Computed values

When the V(Ge)–S(Ge) complex in Ge (energetically preferred configuration in each charge state) is calculated with DD-r2SCAN, the lowest diagonal component of the elastic dipole tensor in its principal axes, for charge state +1 and a Fermi level at the valence band edge (positive if it swells the crystal) is -17.1 eV, the middle of the three eigenvalues of the elastic dipole P, charge state q = +1, Fermi level pinned at the VBM, P > 0 for expansion is -6.7 eV and the elastic dipole tensor, max. principal value (q = +1, EF at VBM, > 0 for expansion) is 4.2 eV.
When Ca on Al's site next to Mg on Al's site in alpha-Al2O3 in R-3c (in its lowest form at each charge) is calculated with HSE06 (remark: the pair may not be bound; not checked against measurements), the lowest diagonal component of the elastic dipole tensor in its principal axes, for charge state -2 and a Fermi level at the valence band edge (positive if it swells the crystal) is 11.3 eV, the middle of the three eigenvalues of the elastic dipole P, charge state q = -2, Fermi level pinned at the VBM, P > 0 for expansion is 36.9 eV and the elastic dipole tensor, max. principal value (q = -2, EF at VBM, > 0 for expansion) is 38.8 eV.
When the H(i)–Zn(Ga) complex in GaAs (energetically preferred configuration in each charge state) is calculated with DD-r2SCAN, the minimum principal component of the elastic dipole tensor for q = 0 (positive = expansive) is 4.0 eV, the P2 (q = 0), elastic dipole tensor eigenvalue with P1 ≤ P2 ≤ P3 (positive for expansion) is 4.0 eV and the largest principal value of the elastic dipole tensor in charge state 0 (positive for lattice expansion) is 5.8 eV.
When the Sc(Hf)–N(O) complex in ordered Hf0.5Zr0.5O2 in No. 7 (ordered phase of the alloy, minimum-energy defect configuration at each q) is calculated with HSE06 (remark: not checked against measurements), the lowest diagonal component of the elastic dipole tensor in its principal axes, for charge state +2 and a Fermi level at the valence band edge (positive if it swells the crystal) is -1.2 eV, the middle of the three eigenvalues of the elastic dipole P, charge state q = +2, Fermi level pinned at the VBM, P > 0 for expansion is 5.6 eV and the elastic dipole tensor, max. principal value (q = +2, EF at VBM, > 0 for expansion) is 11.4 eV.
We ran HSE06 on the N(i)–N(C) complex in 4H-SiC (energetically preferred configuration in each charge state) (remark: not checked against measurements) and found that its lowest diagonal component of the elastic dipole tensor in its principal axes, for charge state +1 and a Fermi level at the valence band edge (positive if it swells the crystal) is 2.4 eV, its middle of the three eigenvalues of the elastic dipole P, charge state q = +1, Fermi level pinned at the VBM, P > 0 for expansion is 5.6 eV and its elastic dipole tensor, max. principal value (q = +1, EF at VBM, > 0 for expansion) is 27.3 eV.
We ran r2SCAN on the Fe(Ga)–Be(Ga) complex in monoclinic Ga2O3 (energetically preferred configuration in each charge state) (remark: the supercell may bias an open shell's anisotropy; not checked against measurements) and found that its lowest diagonal component of the elastic dipole tensor in its principal axes, for charge state -1 and a Fermi level at the valence band edge (positive if it swells the crystal) is -7.2 eV, its middle of the three eigenvalues of the elastic dipole P, charge state q = -1, Fermi level pinned at the VBM, P > 0 for expansion is -7.0 eV and its elastic dipole tensor, max. principal value (q = -1, EF at VBM, > 0 for expansion) is -4.4 eV.
We ran DD-r2SCAN on As on C's site next to Be on C's site in C in Fd-3m (in its lowest form at each charge) and found that its lowest diagonal component of the elastic dipole tensor in its principal axes, for charge state -1 and a Fermi level at the valence band edge (positive if it swells the crystal) is 36.8 eV, its middle of the three eigenvalues of the elastic dipole P, charge state q = -1, Fermi level pinned at the VBM, P > 0 for expansion is 42.8 eV and its elastic dipole tensor, max. principal value (q = -1, EF at VBM, > 0 for expansion) is 42.8 eV.
We ran HSE06 on S on Si's site next to Sb on Si's site in diamond cubic Si in Fd-3m (in its lowest form at each charge) and found that its lowest diagonal component of the elastic dipole tensor in its principal axes, for charge state +1 and a Fermi level at the valence band edge (positive if it swells the crystal) is 1.8 eV, its middle of the three eigenvalues of the elastic dipole P, charge state q = +1, Fermi level pinned at the VBM, P > 0 for expansion is 1.8 eV and its elastic dipole tensor, max. principal value (q = +1, EF at VBM, > 0 for expansion) is 15.0 eV.
We ran HSE06 on the Ta(Hf)–Mg(Hf) complex in ferroelectric orthorhombic HfO2 (energetically preferred configuration in each charge state) (remark: not checked against measurements) and found that its lowest diagonal component of the elastic dipole tensor in its principal axes, for charge state -1 and a Fermi level at the valence band edge (positive if it swells the crystal) is -4.2 eV, its middle of the three eigenvalues of the elastic dipole P, charge state q = -1, Fermi level pinned at the VBM, P > 0 for expansion is -2.3 eV and its elastic dipole tensor, max. principal value (q = -1, EF at VBM, > 0 for expansion) is -0.5 eV.
We ran DD-r2SCAN on Ca on Al's site next to O on N's site in wurtzite AlN in P63mc (in its lowest form at each charge) (remark: not checked against measurements) and found that its lowest diagonal component of the elastic dipole tensor in its principal axes, for charge state +1 and a Fermi level at the valence band edge (positive if it swells the crystal) is 10.6 eV, its middle of the three eigenvalues of the elastic dipole P, charge state q = +1, Fermi level pinned at the VBM, P > 0 for expansion is 14.1 eV and its elastic dipole tensor, max. principal value (q = +1, EF at VBM, > 0 for expansion) is 17.2 eV.
When Na on Zn's site next to Na on Zn's site in wurtzite ZnO in P63mc (in its lowest form at each charge) is calculated with HSE06 (remark: not checked against measurements), the lowest diagonal component of the elastic dipole tensor in its principal axes, for charge state -1 and a Fermi level at the valence band edge (positive if it swells the crystal) is 9.0 eV, the middle of the three eigenvalues of the elastic dipole P, charge state q = -1, Fermi level pinned at the VBM, P > 0 for expansion is 11.7 eV and the elastic dipole tensor, max. principal value (q = -1, EF at VBM, > 0 for expansion) is 12.1 eV.